Calculated properties

- C<sub>14</sub>H<sub>8</sub>Mn<sub>2</sub>N<sub>12</sub>W (P-1): r2SCAN+rVV10 compression modulus 21 GPa
- BiNbZr<sub>3</sub> (C2/m): r²SCAN compression modulus 101 GPa
- ZnPtTiMg (F-43m): r²SCAN compression modulus 140 GPa
- Sn<sub>12</sub>EuNa<sub>10</sub> (I-43m): r²SCAN compression modulus 24 GPa
- SnNi<sub>2</sub>Y<sub>2</sub> (P4/mbm): r²SCAN compression modulus 92 GPa
- Sc<sub>8</sub>C<sub>3</sub>OSe<sub>3</sub> (R-3m): r²SCAN compression modulus 115 GPa
- SnFeNb<sub>6</sub> (Pm-3): r²SCAN compression modulus 171 GPa
- GaMgAg<sub>2</sub>Te<sub>4</sub> (I-4): r2SCAN+rVV10 compression modulus 46 GPa
- SrMgSn3 (I-4m2): r²SCAN compression modulus 39 GPa
- Sc<sub>2</sub>Y (C2/m): r²SCAN compression modulus 49 GPa
- Co<sub>5</sub>Fe<sub>2</sub> (P-1): r²SCAN compression modulus 201 GPa
- YBiO3 (R3c): r²SCAN compression modulus 48 GPa